DFT results

GeSb<sub>2</sub>SeTe<sub>3</sub> (R3m, No. 160), 2D sheet, 1L nanosheet by rev-vdW-DF2 => CBM effective mass 0.10 m_0